First-principles data

compound  space group  case  method  remark  result
(Mg, Sn)-codoped w-AlN with Mg on 8.33% and Sn on 8.33% of cation sites  -  no applied stress, one quasirandom Al40Mg4Sn4N48 supercell, single-domain homogeneous reversal by way of the h-BN-type structure  PBEsol  not checked against measurements  switching barrier 188.7 meV per formula unit; energy of the reversed state relative to the start, with the dopants left in place 1.7 meV per formula unit; spontaneous polarization (half the charge switched along c) 128.9 μC/cm²
a-GaZnO (Ga:Zn = 1:1)  -  Zn atom (with a share of the trapped electrons; neighbours O at 1.94, 2.01 and 2.16 Å; nearest metal Ga at 2.53 Å; 1.73 Å from the defect) at an O vacancy with one H 2.5 Å away (charge -1; as H on metal; the missing O was bonded to 1 Ga and 2 Zn; the metals nearest to the vacant site are Ga at 1.6 Å, Zn at 1.7 Å, Zn at 2.2 Å, Ga at 2.9 Å and Ga at 3.3 Å)  r²SCAN  such values missed their lab check; a learned potential made the glass; metals trap two of the electrons; the sign means little, as η is near 1  quadrupole coupling C_Q of ⁶⁷Zn 23.1 MHz; field-gradient asymmetry η 0.89
short-circuited TiN(111)/Hf0.5Zr0.5O2(001)/TiN(111) capacitor with a polar Pca2_1 film and Ti-terminated electrodes  -  8 cation planes thick, ordered alloy, rock-salt TiN strained to fit the film, abrupt single-domain model, polarization counted from cubic fluorite, with 1/6 O removed for each outermost cation at its top interface  LDA on r²SCAN+rVV10 geometries  not checked against measurements; a band edge is near the Fermi level in r2SCAN+rVV10, so carriers may spill into the film; electrons in the film probably pin an interface's barrier; such voltages were far off in lab checks, mostly with the wrong sign  built-in voltage (top electron barrier minus bottom, at zero displacement field) 0.02 V
ligand-exchange pathway from MoH(O)2Cl + BH3 to MoH2(O)2 + BH2Cl in the gas phase  -  -  ωB97X-D3(BJ)  -  Mo-H distance (new bond in the first product) 1.72 Å; Mo-H Mayer bond order (new bond in the first product) 0.94; Hirshfeld charge on the Mo in the first product 0.86 e
solid Mg(C2H12B2N)2(thf) (C2H12B2N has SMILES [BH3-][N+]([BH3-])(C)C)  -  molecular crystal, C1c1, 2 formula units per primitive cell  r²SCAN+rVV10//rev-vdW-DF2  the same calculation in rev-vdW-DF2 missed its lab check on differences between like compounds; melting and decomposition are ignored  log10 of the vapor pressure in Pa (25 °C) -3.0; log10 of the vapor pressure in Pa (100 °C) 0.9; log10 of the vapor pressure in Pa (150 °C) 2.8; log10 of the vapor pressure in Pa (200 °C) 4.3; sublimation temperature at a vapor pressure of 1 Torr 403 K
decomposition of Ni(CH2CHCH2)2* to Ni(CH2CHCH2)(CH2CHCH)* + H* over Al/Ni-terminated NiAl(110) in the presence of coadsorbed C2H5 (5.3 nm⁻²)  -  0.94 nm² surface supercell  harmonic transition-state theory on RPBE//rev-vdW-DF2  the layer has a lower arrangement that the search missed; the layer rearranges into a higher form than its reference, and a lower one may exist; may be too fast, as any rise to the separated fragments isn't counted  log10 of the reaction probability per collision from the gas (300 °C, if the layer doesn't block it) -38.2
ZnO:Be (P6_3mc, N_Be = 5.9×10²⁰ cm⁻³, substitutional on 1.39% of the Zn sublattice)  -  periodic dopants in the neutral charge state, lattice vectors of the r2SCAN-relaxed undoped host, spin-orbit effects omitted  r²SCAN  not checked against measurements  number of free carriers per dopant in the host's bands 0.00
N5Ta4  I4/m  B trapped at a vacancy of N, lowest in energy of the symmetry-distinct N sites, B–Ta coordination number 5  r²SCAN  -  vibrational energy ħω of B in the fixed host (lowest of three modes) 59 meV; vibrational energy ħω of B in the fixed host (middle of three modes) 101 meV; vibrational energy ħω of B in the fixed host (highest of three modes) 107 meV
gaseous FeOF2  -  name: difluorooxoiron  binary-encounter-Bethe (BEB) theory on G0W0 levels//ωB97X-D3(BJ)  not checked against measurements  peak total electron-impact ionization cross section 7.12 Å²; electron energy at the peak of the ionization cross section 118 eV
gas-phase dissociative ionization e⁻ + FeCpMe(CO)2 → FeMe(CO)2 + Cp⁺ + 2 e⁻  -  -  B2GP-PLYP-D3(BJ)//ωB97X-D3(BJ)  not checked against measurements; the double hybrid and the other functionals disagree; a ground state's spin is unsure; spin-contaminated  thermochemical threshold energy at 0 K 12.93 eV
clean GaN (10-10) facet  -  reaction SiH2Cl2(g) → SiH2Cl* + Cl* (dissociative adsorption; SiH2Cl goes to the Ga atom and Cl to the N atom) at two top atoms that face each other across a trough (bare Ga and bare N), surface cell area 1.32 nm²  RPBE//r²SCAN+rVV10  not checked against measurements  adsorption energy before reaction (negative if bound) 0.20 eV; reaction energy (from the separated reactants to the product) 2.05 eV
a shorted capacitor of polar (Pca21) Hf0.5Zr0.5O2 (001) between RuAl(110) electrodes  -  8 cation planes thick, ordered alloy, CsCl-type RuAl strained to fit the film, abrupt single-domain model, polarization counted from cubic fluorite, with 1/2 N added for each outermost cation at its top interface, polarized away from the top interface  RPBE on r²SCAN+rVV10 geometries  the same calculation in HSE06 missed its lab check  electron barrier (interface that the polarization points away from) 1.56 eV; electron barrier (interface that the polarization points toward) 1.51 eV; hole barrier (interface that the polarization points away from) 2.61 eV; hole barrier (interface that the polarization points toward) 2.65 eV
a single Bi adatom on Mo(211)  -  -  transition-state theory on PBEsol with r²SCAN+rVV10's prefactor  the same calculation in r2SCAN+rVV10 missed its lab check on barriers  rate per path of hopping in the second easiest direction (25 °C) 7.7e-14 s⁻¹; rate per path of hopping in the second easiest direction (100 °C) 9.2e-09 s⁻¹; rate per path of hopping in the second easiest direction (250 °C) 0.0055 s⁻¹; rate per path of hopping in the second easiest direction (400 °C) 8.9 s⁻¹
Br-substituted m-WO3(001), initially bare, with 2.8 O per nm² removed and 2 Br added for each  -  surface unit cell of 1.08 nm²  r²SCAN+rVV10  -  mean Bader charge (added Br bonded to 1 W) -0.39 e; mean Br-W bond length (added Br bonded to 1 W) 2.477 Å
pristine GaAs (110) facet  -  F atom (bonded to Ga of the surface) of the adsorbed product of the step WF6 → WF5* + F*, coverage = 0.74/nm2  PBEsol ΔSCF on r²SCAN+rVV10 geometries  not checked against measurements; the product may have lower forms; less sure, as electrons probably drifted into a level that the hole pulls down  core-level F 1s binding-energy shift (relative to F bonded to W in gaseous WF6) -5.16 eV
alpha-cristobalite SiO2 (101) surface carrying 4.9 × 10¹⁴ single silanols/cm²  -  band of the bend of CH bonded to two C and Ru (mixed with the C-C stretch of CH bonded to two C and Ru; the highest in wavenumber of 5 such; 2 modes per cell) at the reacting site before the step O-Ru(C5H5)* + H2O → O-Ru(OH)* + CpH (earlier: RuCp2 binds at O-H and loses Cp as CpH), 1.6 nm² supercell  r²SCAN+rVV10  such values missed their lab check in r2SCAN+rVV10  harmonic wavenumber of the band's lowest mode 1407 cm-1; harmonic wavenumber of the band's highest mode 1427 cm-1
a-InGaO (In:Ga = 1:5)  -  O atom (bonded to 2 Ga at 1.79 to 1.80 Å), quenched structure 3, no defects  r²SCAN  such values missed their lab check; a learned potential made the glass  quadrupole coupling C_Q of ¹⁷O -6.95 MHz; field-gradient asymmetry η 0.22
a-InZnO (In:Zn = 2:1)  -  O atom (bonded to 2 In and 2 Zn; 2.99 Å from the defect) at two interstitial H from a split H2 (charge 0; as one H on metal and a hydroxyl; the metals nearest to either H are Zn at 1.6 Å, Zn at 1.7 Å, In at 2.6 Å, Zn at 2.6 Å and In at 2.6 Å)  LAK on r²SCAN geometries  such values missed their lab check; a learned potential made the glass  quadrupole coupling C_Q of ¹⁷O 1.71 MHz
GaAlAs2 (P-4m2) with Si on 6.25% of the Al sites (6.8×10²⁰ cm⁻³)  -  ordered alloy, periodic array of neutral dopants, at the undoped r2SCAN lattice, no spin-orbit coupling  HSE06 on r²SCAN geometries  not checked against measurements  Fermi level above the conduction band edge (undoped host with as many electrons in rigid bands) 0.400 eV; density of states at the Fermi level (undoped host with as many electrons in rigid bands) 4.9e+21 per eV per cm³
diamond(111), with one H on each top C atom  -  ordered monolayer of the alkene C14H28 (C-H* + R-CH=CH2 → C-CH2CH2R*, R = dodecyl), 3.65 molecules per nm², 1 per cell  r²SCAN+rVV10 on rev-vdW-DF2 geometries  not checked against measurements  reaction energy per molecule (from the uncoated surface and the gas, negative if favourable) -1.29 eV
NH2O⁻-induced Si–Si cleavage of SiHF2-SiH3 in water (cluster model for Si)  -  plus 3 explicit H2O, etchant conc. 1 M, proceeding associatively  ωB97M-V/SMD//B3LYP-D4  this method missed its lab check  electronic energy of the first intermediate relative to the separated reactants (adduct) -125.5 kJ/mol; electronic energy of the second transition state relative to the separated reactants (Si-O forms) -81.0 kJ/mol; electronic energy of the second intermediate relative to the separated reactants (adduct) -85.7 kJ/mol; electronic energy of the third transition state relative to the separated reactants (H transfer) -79.2 kJ/mol; electronic energy of the third intermediate relative to the separated reactants (adduct) -108.5 kJ/mol; electronic energy of the fourth transition state relative to the separated reactants (Si-Si breaks) -95.6 kJ/mol
gaseous YCp2(SiH3)⁻  -  doublet, anion of: bis(cyclopentadienyl)(silyl)yttrium  ωB97X-D3(BJ)  -  shortest Y-C distance (center to ligand) 2.606 Å; longest Y-C distance (center to ligand) 2.669 Å; Y-Si distance 2.899 Å; Cp-Y-Cp angle 132 degrees; smallest Cp-Y-Si angle 104 degrees; largest Cp-Y-Si angle 105 degrees
BN  F-43m  C on B's site next to interstitial H, charge +1, spin 1/2, about C3v symmetry, nucleus: B with 4 N at 1.54 to 1.62 Å, 2.58 Å from the atom with the most spin, mean of 6 alike  PBEsol on HSE06 geometries  -  isotropic ¹¹B hyperfine coupling a 3.40 MHz; axial ¹¹B hyperfine coupling b (A∥ = a + 2b) 1.13 MHz; quadrupole coupling eQVzz/h of ¹¹B 0.75 MHz; net spin on the atom (in its Voronoi cell) 0.006 electrons
amorphous multicomponent oxide with In, Ga and Zn cations in a mole ratio of 3:1:2  -  Zn atom (bonded to 5 O; 3.76 Å from the defect) at an O vacancy with one H 2.0 Å away (charge -1; as H on metal; the missing O was bonded to 3 In; the metals nearest to the vacant site are In at 1.7 Å, In at 1.7 Å, In at 2.2 Å, Ga at 3.6 Å and Ga at 3.6 Å)  r²SCAN  not checked against measurements; a learned potential made the glass; metals trap two of the electrons, and in HSE06 such forms are almost never as stable as charge +1; without the cell's charged background, about 0.2 eV higher per unit of positive charge; with the core hole its sign may differ  initial-state Zn 1s binding-energy shift (relative to its element's mean in the defect-free film) -0.48 eV; initial-state Zn 1s binding-energy shift (relative to the same atom without the defect) -0.05 eV
rupture of the silicon–oxygen bond of the low-k organosilicate model compound Si(OSiH3)(CH3)2-OSiH3 by the H2F3⁻ anion in an aqueous medium  -  plus 3 explicit H2O, etchant conc. 1 M, proceeding associatively  PBE0-D3(BJ)/SMD//B3LYP-D4  this method missed its lab check; a lower path may exist  Gibbs energy barrier at 25 °C (largest rise from the reactants or any minimum reached first) 82.9 kJ/mol; log10 of the Eyring rate per bond in s⁻¹ (25 °C, 1 mol/L of etchant) -1.7
gaseous TiMeF  -  name: fluoro(methyl)titanium  binary-encounter-Bethe (BEB) theory on G0W0 levels//ωB97X-D3(BJ)  not checked against measurements  total electron-impact ionization cross section at 50 eV 8.32 Å²; total electron-impact ionization cross section at 70 eV 8.88 Å²; total electron-impact ionization cross section at 100 eV 8.81 Å²; total electron-impact ionization cross section at 200 eV 7.28 Å²; total electron-impact ionization cross section at 500 eV 4.45 Å²; total electron-impact ionization cross section at 1000 eV 2.75 Å²
sinoite (N2OSi2)  -  complex formed by carbon substituting for nitrogen and carbon substituting for nitrogen, charge -1, spin 1/2, about C1 symmetry, nucleus: C with 3 Si at 1.75 to 1.76 Å, part of the defect, 2.82 Å from the atom with the most spin  r²SCAN on HSE06 geometries  in a test radical the isotropic part was over 25% off the all-electron value  isotropic ¹³C hyperfine coupling a 63.5 MHz; axial ¹³C hyperfine coupling b (A∥ = a + 2b) 19.1 MHz
the reaction CH3CHC* → CH2CHC* + H* on Rh(100)  -  -  harmonic transition-state theory on optB88-vdW//rev-vdW-DF2  the same calculation in rev-vdW-DF2 missed its lab check on barriers  log10 of the forward rate constant in s⁻¹ (200 °C) 7.3; log10 of the forward rate constant in s⁻¹ (300 °C) 8.2; log10 of the forward rate constant in s⁻¹ (400 °C) 8.8; log10 of the backward rate constant in s⁻¹ (300 °C, per site at unit coverages) 7.3
H-covered InN(000-1)  -  reaction GaCl(g) → GaCl* (adsorption of a growth species), H on three top atoms in four, 1.30 nm² cell  HSE06-D3(BJ)//r²SCAN+rVV10  not checked against measurements  adsorption energy (negative if bound) -1.89 eV
Si4O5N2 on Si(001)  -  Si atom (bonded to 3 O at 1.59 to 1.62 Å and 1 N at 1.70 Å; bonded to the added O; 1.1 Å into the amorphous Si4O5N2 from the interface) at interstitial O (charge 0; 0.5 Å into the Si from the interface) in a stack  HSE06  one small model of the interface  intrinsic-atomic-orbital (IAO) charge of Si (ground state) 1.72 e
gas-phase dissociative electron attachment e⁻ + Co(acac)(C4H6) → Co(C4H6)⁻ + acac  -  acac: acetylacetonato, ligand: butadiene  r²SCAN-D4//ωB97X-D3(BJ)  not checked against measurements; a ground state's spin is unsure  thermochemical threshold energy at 0 K 4.03 eV
F-terminated Ge(111) with one F per top-layer Ge atom  -  etch step (*Ge)3GeF + Cl2(g) → (*Ge)2GeClF + *GeCl (Cl2 breaking the Ge-Ge back bond), surface unit cell of 1.25 nm²  RPBE//r²SCAN+rVV10  not checked against measurements; a ligand bridges two atoms, which the equation doesn't show; other bonds change too  reaction energy (from the separated reactants to the product) -0.40 eV